DFT results

| compound | space group | case | functional | average displacement of first-nearest-neighbor atoms away from the defect site [Å] | largest displacement of a host atom [Å] |
|---|---|---|---|---|---|
| tetragonal Y3Pd12Ag | P4/mmm | neutral yttrium vacancy defect (site 2 of 2), 32 atoms per supercell | DFT (r2SCAN) | -0.085 | 0.169 |
| Hf2TiSiO8 | Cmm2 | neutral O vacancy (site 2 of 4), 24-atom cell | DFT (r2SCAN) | 0.035 | 0.255 |
| orthorhombic V5Au | Cmmm | neutral gold-on-vanadium antisite (site 2 of 3), 24 atoms per supercell | DFT (r2SCAN) | 0.040 | 0.121 |
| monoclinic aluminum oxide | Pm | neutral oxygen vacancy defect (site 3 of 9), 30 atoms per supercell | hybrid DFT (HSE06) | -0.090 | 0.423 |
| scheelite-type calcium selenate | - | neutral selenium vacancy defect, 24 atoms per supercell | DFT (r2SCAN) | -0.331 | 1.246 |
| trigonal HfPt4Se9Te | P3m1 | neutral platinum vacancy defect (site 4 of 4), 45 atoms per supercell | r²SCAN+D3(BJ) | 0.049 | 0.321 |
| CuGa5O8 | F-43m | neutral O vacancy (next to 1 Cu and 3 Ga), 28-atom cell | DFT (r2SCAN) | -0.268 | 0.738 |
| triclinic ordered In0.25Al0.75P0.5As0.5 | P1 | neutral aluminum vacancy defect (site 1 of 3), 32 atoms per supercell | DFT (PBEsol) | -0.570 | 2.153 |
| Cd3ZnSe2Te2 | Pmm2 | neutral Cd-on-Zn antisite, 32-atom cell | hybrid DFT (HSE06) | 0.140 | 0.157 |
| monoclinic Zn3Al2Zr3N8 | Cm | neutral zirconium vacancy defect (site 2 of 2), 32 atoms per supercell | DFT (r2SCAN) | 0.244 | 0.569 |
| tetragonal TiAuIn2 | P4/mmm | neutral titanium vacancy defect, 32 atoms per supercell | DFT (r2SCAN) | -0.036 | 0.117 |
| YSc3Al2N6 | C2/m | neutral N vacancy (next to 2 Al and 4 Sc), 36-atom cell | DFT (r2SCAN) | 0.095 | 0.177 |